| crystal | symmetry | system | method | remark | result |
|---|---|---|---|---|---|
| α-Al2O3 | R-3c | Cl on O's site next to Hf on Al's site | HSE06 | the host may rearrange around Cl_O–Hf_Al(-2); Cl_O–Hf_Al(-1) is lower with its parts further apart | metastable (-1/-2) thermodynamic transition level above the valence band edge 6.98 eV; metastable (-1/-2) thermodynamic transition level below the conduction band edge 1.13 eV |
| rhombohedral lanthanum aluminum oxide | R-3c, rhombohedral | N_{O}-v_{O} complex | r²SCAN | N_O–v_O(+5) may not be converged | metastable (+5/+4) thermodynamic transition level above the valence band edge 0.02 eV |
| beta-gallia | C2/m, monoclinic | Ge_{Ga}-v_{O} complex | HSE06 | - | metastable (+2/+1) thermodynamic transition level above the valence band edge 1.53 eV; metastable (+2/+1) thermodynamic transition level below the conduction band edge 2.67 eV; metastable (0/-1) thermodynamic transition level above the valence band edge 3.72 eV; metastable (0/-1) thermodynamic transition level below the conduction band edge 0.48 eV |
| baddeleyite (zirconium oxide) | - | N_{O}-Sr_{Zr} complex | r²SCAN | N_O–Sr_Zr(+5) may not be converged | metastable (+5/+4) thermodynamic transition level above the valence band edge -0.44 eV |
| alpha-quartz GeO2 | P3121 | Y on Ge's site next to Y on Ge's site | r²SCAN | Y_Ge–Y_Ge(-2) is lower with its parts further apart; Y_Ge–Y_Ge(-2) may not be converged | metastable (-1/-2) thermodynamic transition level above the valence band edge 2.24 eV |